{"formula": "BiSbSe3", "sg": "R3m, no. 160", "case": "2D slab, 3 layers", "xc": "r2SCAN meta-GGA", "remark": "doubtful", "IP [eV]": 5.43}
{"formula": "WMoSe3Te", "sg": "P3m1", "xc": "DFT (PBEsol)", "theoretical maximum bandgap in the neighbourhood of the Fermi energy [eV]": 0.641, "theoretical E_LUMO − E_HOMO [eV]": 0.641}